DFT results

TiTaC2 (space group No. 166) / CHGNet 0.3.0 (machine-learned potential) / cell volume per atom: 10.8 A^3/atom
Co4AlSi (space group P-6m2) / SevenNet-0 (machine-learned potential) / elastic stiffness coefficient c44: 37.04 GPa